Simulation summary

compound	symmetry	system	method	work function Φ [eV]
Zr2Ti3RuN6	C2/m	(010) surface, 9.2 Å film	r²SCAN	2.99
Sc5SnTe5	C2/m	(100) surface, 18.4 Å film	r²SCAN	3.85